Simulation summary

polar orthorhombic (Pca21) Hf0.5Zr0.5O2 with Sn on 6.25% of the cation sites (stress-free, one quasi-random Hf15Zr15Sn2O64 cell, single domain, axis 1 the long one and 3 along the polarization as counted from fluorite) was studied in GGA-PBEsol (remark: not checked against measurements), where its elastic constant C11 equals 347 GPa, its elastic constant C22 equals 381 GPa, its elastic constant C33 equals 369 GPa, its elastic constant C23 equals 123 GPa, its elastic constant C13 equals 99 GPa and its elastic constant C12 equals 137 GPa. Within r²SCAN, Sc-substituted wurtzite AlN (41.7% cation-site substitution) ((0001) film at 0% biaxial strain, one quasi-random Al28Sc20N48 cell, single domain) (remark: not checked against measurements) is found to have an elastic constant C11 of 297 GPa, an elastic constant C12 of 148 GPa, an elastic constant C13 of 136 GPa, an elastic constant C33 of 176 GPa and an elastic constant C44 of 101 GPa.